Calculated properties

tetragonal TiAlN2 in No. 123 by GGA-PBEsol → Debye temperature derived from elastic moduli 1020 K
CuPt-ordered GaP0.5As0.5 by GGA-PBE → Debye temperature derived from elastic moduli 370.2 K
monoclinic ordered GaP0.75As0.25 in No. 8 by PET-OMat-S (machine-learned potential) → Debye temperature derived from elastic moduli 387.8 K
W2MoSi6 in C2/m by GGA-PBEsol → Debye temperature derived from elastic moduli 654.4 K
sphalerite-type CdTe by PET-OMat-S (machine-learned potential) → Debye temperature derived from elastic moduli 153.4 K; vs experiment: Debye temperature 160 K (calorimetric, limit T to 0 K)
orthorhombic ordered Co2Hf0.5Ti0.5Ge2 in No. 65 by GGA-PBE → Debye temperature derived from elastic moduli 375.7 K
orthorhombic InSe in No. 58, using the InS cell parameters by GGA-PBE → Debye temperature derived from elastic moduli 192.8 K; vs experiment: unstrained InSe (hexagonal): Debye temperature 190 K
trigonal GaBP2 in No. 156 by GGA-PBEsol → Debye temperature derived from elastic moduli 611.4 K
Cu3Sn in P63/mmc by MACE-MPA-0 (machine-learned potential) → Debye temperature derived from elastic moduli 268.5 K
cubic CoPtAl2 in No. 225, using the CoNiAl2 cell parameters by r2SCAN meta-GGA → Debye temperature derived from elastic moduli 507.2 K
tetragonal ordered Zr0.5Ti0.5PdSn in No. 115 by GGA-PBEsol → Debye temperature derived from elastic moduli 324.6 K
hexagonal close-packed Ti by r2SCAN meta-GGA → Debye temperature derived from elastic moduli 431.9 K; vs experiment: Debye temperature 420 K (low-temperature value)
orthorhombic SrH2 in No. 62, using the BaH2 cell parameters by GGA-PBEsol → Debye temperature derived from elastic moduli 286.1 K
tetragonal CdSnAs2 in No. 115 by GGA-PBEsol → Debye temperature derived from elastic moduli 215.3 K; vs experiment: CdSnAs2 (I-42d): Debye temperature 234 K (from lattice thermal conductivity and specific heat near 4 K)
orthorhombic In3PAs2 in No. 44 by GFN1-xTB (tight binding) → Debye temperature derived from elastic moduli 196.7 K
GaAlAsBi in I212121 by r2SCAN meta-GGA → Debye temperature derived from elastic moduli 267.4 K